Calculations on a (130)-oriented orthorhombic CuHo2KSe4 surface in Cmcm with r2SCAN meta-GGA yield a surface energy γ of 0.5 J m-2.